According to PET-OMAD-S (machine-learned potential), Ag2AuSbTe4 [I-42m] has an arithmetic mean of the Voigt and Reuss shear moduli of 10.16 GPa, a Hill-averaged Young's modulus of 28.50 GPa, a single-crystal elastic constant C11 of 58.96 GPa, a single-crystal elastic constant C12 of 44.00 GPa, a single-crystal elastic constant C13 of 44.63 GPa and a single-crystal elastic constant C33 of 54.55 GPa.